Simulation summary

[r2SCAN] CsK₃H₄S₂Se₂ (space group P1, #1): mean interatomic distance between potassium and its 10 nearest neighbouring atoms = 3.357 Å